First-principles data

## Ti4Fe5Ga(101) (space group P4/mmm), 5.7 Å film
r2SCAN results
remark: doubtful
mean distance to the nearest neighbour: 2.492 Å
distance between the film's outermost nuclei: 5.306 Å
shortest distance between two atoms: 2.437 Å

## BaNi3P2 (space group C2/m), (100) surface, 19.8 Å film
r2SCAN results
mean distance to the nearest neighbour: 2.361 Å
distance between the film's outermost nuclei: 18.06 Å
shortest distance between two atoms: 2.145 Å

## BaAu5(10-10) (space group P6/mmm), 4.0 Å film
r2SCAN results
mean distance to the nearest neighbour: 2.856 Å
distance between the film's outermost nuclei: 2.644 Å
shortest distance between two atoms: 2.644 Å

## Nb7Rh6 (space group R-3m), (10-11) surface, 8.9 Å film
r2SCAN results
mean distance to the nearest neighbour: 2.619 Å
distance between the film's outermost nuclei: 8.133 Å
shortest distance between two atoms: 2.549 Å

## Hf2ZrC2N(11-20) (space group P3m1), 6.5 Å film
r2SCAN results
mean distance to the nearest neighbour: 2.135 Å
distance between the film's outermost nuclei: 4.781 Å
shortest distance between two atoms: 2.095 Å

## Sc4RhPd2Ga(10-10) (space group R-3m), 6.7 Å film
r2SCAN results
mean distance to the nearest neighbour: 2.673 Å
distance between the film's outermost nuclei: 5.437 Å
shortest distance between two atoms: 2.532 Å

## Sc4BBrCl4(010) (space group C2/m), 3.6 Å film
r2SCAN results
mean distance to the nearest neighbour: 2.404 Å
distance between the film's outermost nuclei: 3.845 Å
shortest distance between two atoms: 2.225 Å

## Ni2MoGe3(110) (space group Pmc2_1), 9.8 Å film
r2SCAN results
mean distance to the nearest neighbour: 2.354 Å
distance between the film's outermost nuclei: 10.04 Å
shortest distance between two atoms: 2.299 Å

## Rb2NaRhF6(110) (space group Fm-3m), 9.0 Å film
HSE06 results
mean distance to the nearest neighbour: 2.168 Å
distance between the film's outermost nuclei: 8.637 Å
shortest distance between two atoms: 1.937 Å

## Rb2PdPtO4(010) (space group Amm2), 12.1 Å film
r2SCAN results
mean distance to the nearest neighbour: 2.164 Å
distance between the film's outermost nuclei: 9.450 Å
shortest distance between two atoms: 1.947 Å

## YTe2, thin film exposing the (100) face, about 11 Å thick, with S for the outermost Te
PBEsol results
mean distance to the nearest neighbour: 2.930 Å
height between the outermost atoms: 9.778 Å
distance from a replaced site to the nearest atom of the rest of the film: 2.585 Å

## NiSn4 (space group P4/nbm), (100) surface, 9.4 Å film
PBEsol results
mean distance to the nearest neighbour: 2.565 Å
distance between the film's outermost nuclei: 8.598 Å
shortest distance between two atoms: 2.527 Å

## Ni5Zn2As(100) (space group I4/mmm), 3.6 Å film
r2SCAN results
mean distance to the nearest neighbour: 2.378 Å
distance between the film's outermost nuclei: 2.213 Å
shortest distance between two atoms: 2.345 Å

## calcium zirconium oxide(11-20) (space group R3c), 11.3 Å film
r2SCAN results
mean distance to the nearest neighbour: 2.087 Å
distance between the film's outermost nuclei: 10.25 Å
shortest distance between two atoms: 1.947 Å

## Ti5Co7(10-10) (space group P-3m1), 4.1 Å film
PBEsol results
mean distance to the nearest neighbour: 2.370 Å
distance between the film's outermost nuclei: 2.913 Å
shortest distance between two atoms: 2.253 Å

## MgZrN2, thin film exposing the (001) face, about 11 Å thick ({11-20} on the underlying hexagonal axes), with Cu for the outermost Mg
PBEsol results
mean distance to the nearest neighbour: 2.021 Å
height between the outermost atoms: 9.364 Å
distance from a replaced site to the nearest atom of the rest of the film: 1.949 Å